Formula & Symmetry & Case & Functional & Average distance between the defect Si atom and 4 neighboring N atoms [Å] \\
\hline
wurtzite GaN & P63mc & Mn on Ga's site next to Si on Ga's site, charge 0, Cs symmetry & HSE06 at r²SCAN's lattice & 1.777 \\